Computed values

Crystal, Case, Theory, Remark, Result
amorphous InGaZnO_x (In/Ga/Zn molar ratio 3/1/1), "O atom (bonded to 3 In; to 4 In without the defect; 2.44 Å from the defect) at an O vacancy with one H 2.8 Å away (charge -1; as H on metal; the missing O was bonded to 3 In and 1 Ga; the metals nearest to the vacant site are Ga at 1.4 Å, In at 2.0 Å, In at 2.5 Å, In at 3.6 Å and Ga at 3.9 Å)", HSE06 on r²SCAN geometries, "such values missed their lab check; a learned potential made the glass; metals trap two of the electrons, and in HSE06 such forms are almost never as stable as charge +1", C_Q (e²qQ/h) of ¹⁷O 2.08 MHz
bare Mo(110), "N atom (bonded to 2 C and Si, and to Mo of the surface) of intact adsorbed SiH3(NEt2), coverage 0.89 per nm²", r²SCAN+rVV10, "at best metastable, as a reacted form is lower", interatomic distance between bonded N and C atoms 1.49 Å; interatomic distance between bonded N and Si atoms 1.85 Å; N(adsorbate)-Mo(surface) bond distance 2.33 Å; height above the topmost non-hydrogen atom of the adsorbate-free surface 2.4 Å
monoanion [Hg(C₃H₂O₄)(OH)(H₂O)]⁻ in water solution, "T-shaped, singlet, ligand bound by 1 carboxyl O; ligand, in any protonation state: malonate", B3LYP-D4/C-PCM with no outer waters, -, highest harmonic frequency 3819 cm-1
an O vacancy near the interface of amorphous SiO2 on monolayer MoS2, "7.3 Å into the amorphous SiO2 from interface 2, at a site bonded to 2 Si", HSE06+D3(BJ), one site in one model, "net spin moment, q = +2 0.00 Bohr magnetons; smallest Si-Si interatomic distance across the vacant site (charge state +2) 4.93 Å"
clean W(110), "C atom (in C8H21N2Si; bonded to 3 H and C, and to W of the surface) of reacted SiH2(NEt2)2 (split into C8H21N2Si (on W) and H (on W)), coverage 0.67 per nm²", PBEsol ΔSCF on r²SCAN+rVV10 geometries, not checked against measurements; other products may be lower, "core-level C 1s binding-energy shift (relative to C bonded to 3 H and C in gaseous SiH2(NEt2)2, after adding the adsorbate-free surface's work function) -0.20 eV"
amorphous InGaZnO_x (In/Ga/Zn molar ratio 1/3/6), "O atom (bonded to 1 Ga and 3 Zn; 3.36 Å from the defect) at an O vacancy with one H 4.0 Å away (charge -1; as H on metal; the missing O was bonded to 2 Ga and 2 Zn; the metals nearest to the vacant site are Ga at 1.3 Å, Zn at 1.8 Å, Zn at 2.0 Å, Zn at 3.1 Å and Ga at 3.6 Å)", LAK on r²SCAN geometries, "such values missed their lab check; a learned potential made the glass; metals trap two of the electrons, and in HSE06 such forms are almost never as stable as charge +1; includes a lasting rearrangement of the glass", C_Q (e²qQ/h) of ¹⁷O 2.49 MHz
amorphous In-Ga-Zn oxide (In:Ga:Zn = 2:3:1), "In atom (bonded to 5 O; 2.66 Å from the defect) at interstitial H (charge +1; as a hydroxyl; nearest metals Ga at 2.5 Å, In at 2.7 Å, In at 2.9 Å, Zn at 3.1 Å and Ga at 3.1 Å)", DFT-r2SCAN, "not checked against measurements; a learned potential made the glass; without the cell's charged background, about 0.2 eV higher per unit of positive charge; with the core hole its sign may differ", "initial-state ΔBE(In 1s) vs. the In mean in the defect-free film 0.47 eV; In 1s binding energy shift without final-state effects, relative to the same atom in the absence of the defect 0.24 eV"
adsorbate-free monoclinic ZrO₂(001) surface, "ordered monolayer of the sulfonic acid C10H5F17O3S (R-SO3H → RSO3* + H*, R = 1H,1H,2H,2H-perfluorodecyl, H* on a surface anion)", BEEF-vdW on rev-vdW-DF2 geometries, "this kind of calculation missed its lab check; at one density or more, includes a rearrangement of the surface", "energetically most favorable coverage on a per-molecule basis (out of 1.86, 2.48 and 3.73) 1.86 molecules/nm²"
c-boron arsenide, "H interstitial defect (Hᵢ), charge 0, C3v symmetry, atom: the defect's H, with 1 B and 1 As as neighbours", DFT-r2SCAN, -, valence angle ∠(B–H–As) 180 deg
H-passivated Si(100)-2×1 surface made up of H–Si–Si–H dimers, "band of the Ru-C stretch of CH bonded to two C and Ru (mixed with the skeletal bend at CH bonded to two C and Ru; one mode per cell) at the reacting site after the step Si-H* + Ru(EtCp)(dmpd) → Si-Ru(EtCp)* + Hdmpd (dmpd = 2,4-dimethylpentadienyl), 1.2 nm² cell", r²SCAN+rVV10, not checked against measurements; the product may have lower forms, out-of-plane IR intensity per cell 0.0 km/mol
amorphous In-Ga oxide (In:Ga = 1:1), "O atom (bonded to 1 In and 3 Ga; to 1 In and 2 Ga without the defect; 2.96 Å from the defect) at interstitial H (charge -1; as H on metal; nearest metals In at 1.8 Å, In at 2.1 Å, Ga at 2.7 Å, In at 3.2 Å and Ga at 3.4 Å)", DFT-r2SCAN, "not checked against measurements; a learned potential made the glass; usually not the lowest form at this charge; includes a lasting rearrangement of the glass; without the cell's charged background, about 0.2 eV higher per unit of positive charge; with the core hole its sign may differ", "initial-state ΔBE(O 1s) vs. the O mean in the defect-free film 0.19 eV; O 1s binding energy shift without final-state effects, relative to the same atom in the absence of the defect 0.63 eV"
"Si–O bond scission in Si(OSiH₃)F₂-OSiH₃, a molecular model of SiO₂, via acidic hydrolysis with H₃O⁺ in water", "no further explicit waters, etchant at 1 mol/L, associative path", LC-ωPBE-D3(BJ)/SMD//B3LYP-D4, "this method missed its lab check; with so few waters the separated reactants lie too high, so the etchant seems too reactive", "Gibbs free energy of the first transition state (Si-O bond formation and H transfer) relative to the separated reactants at 25 °C 105.5 kJ mol⁻¹; G_rel of the intermediate (adduct, 25 °C, separated reactants as reference) 68.5 kJ mol⁻¹; Gibbs free energy of TS2 (Si–O bond cleavage with H transfer) relative to the separated reactants at 25 °C 100.1 kJ mol⁻¹; Gibbs free energy of the product complex relative to the separated reactants at 25 °C 47.9 kJ mol⁻¹"
(0001) plane of low quartz (α-SiO₂) with a silanol number of 9.7 OH/nm² (all geminal), "ordered monolayer of the aminosilane C10H16F9NSi (O-H* + R-SiMe2(NMe2) → O-SiMe2R* + HNMe2, R = 1H,1H,2H,2H-perfluorohexyl), 3.25 molecules per nm², 2 per cell", optB88-vdW on rev-vdW-DF2 geometries, this kind of calculation missed its lab check; such changes were mostly too negative, "ΔΦ (vacuum level shift, no band bending) 0.36 eV"
amorphous Ga2O3, "one N2 molecule, at one cell's bottleneck, in a ring of 6 Ga and 6 O atoms, centred 1.16 Å from the nearest atom of the undisturbed glass, closest contact N to O 2.31 Å, at the transition state", r²SCAN+rVV10, "a learned potential made the glass; bonds of the glass change; for the intact gas, which may also react with the glass; a lower path may be missing", total Bader charge of the molecule -0.14 e; molecular bond length 1.119 Å; largest shift in position of a host atom 1.26 Å; strain energy of the glass network 2.77 eV
non-crystalline Co₅₀W₅₀, "melt-quenched, begun with parallel moments, atoms at rest", PBEsol + Kubo-Greenwood, this method missed its lab check on glasses; a learned potential made the glass, residual resistivity of the spin channel parallel to the starting moments 250 μΩ·cm; ρ0↓ with ↓ antiparallel to the starting moments 250 μΩ·cm
amorphous oxide of Ga and Zn in the atomic ratio 1:1, "O atom (bonded to 2 Ga and 1 Zn at 1.83 to 2.05 Å) (the lower in coupling of 2 such), defect-free, quenched sample 5", DFT-r2SCAN, such values missed their lab check; a learned potential made the glass, C_Q (e²qQ/h) of ¹⁷O 5.80 MHz; ηQ 0.65